Computed values

crystal	case	theory	remark	2D elastic constant C11 of one layer [N/m]	2D elastic constant C12 of one layer [N/m]
stack of two antiparallel HfSe2 monolayers slipping from the AbC AcB to the AbC BaC stacking sequence	stacking sequence read from the bottom up, capital letters denote anions	LDA	not checked against measurements	75.6	14.1